Simulation summary

With PET-OMAD-S (machine-learned potential), we obtain for NaInS2 [R-3m] an enthalpy of formation of -0.91 eV atom⁻¹.

With HSE, we obtain for Ga₄Al₂P₃As₃ [P4̄m2] (remark: doubtful: it includes the strain energy of another functional's geometry) an enthalpy of formation of -0.55 eV atom⁻¹.

Calculations on ZnTe with RPA@r2SCAN yield an enthalpy of formation of -0.62 eV atom⁻¹. When ZnTe (F-43m) is measured, the formation enthalpy is -117.57 kJ/mol.

Calculations on WNbSi₂ [P4mm] with LAK yield an enthalpy of formation of -0.22 eV atom⁻¹.

Calculations on chalcopyrite ZnSiAs₂ with GGA-PBEsol yield an enthalpy of formation of -0.17 eV atom⁻¹. Experiment gives it a formation enthalpy of -92.9 kJ/mol.

With r2SCAN+SOC, we obtain for InGa2Si [Pmmm] (remark: doubtful: it includes the strain energy of another functional's geometry) an enthalpy of formation of 0.24 eV atom⁻¹.

With LDA, we obtain for Ba₃SeTe₂ [Immm] an enthalpy of formation of -1.89 eV atom⁻¹.

With HSE, we obtain for Ir₃PtAl₄ [Pmmm] an enthalpy of formation of -1.12 eV atom⁻¹.

With HSE, we obtain for Al₂B₄As₃PSb₂ [Cm] an enthalpy of formation of -0.01 eV atom⁻¹.

With r²SCAN, we obtain for CsIn2NbTe4 [I-42m] an enthalpy of formation of -0.56 eV atom⁻¹.

With LAK, we obtain for Ti₂Ag₂C [R3̄m] (remark: doubtful: it includes the strain energy of another functional's geometry) an enthalpy of formation of -0.35 eV atom⁻¹.

Calculations on TiIrPdCu [F4̄3m] with HSE yield an enthalpy of formation of -0.60 eV atom⁻¹.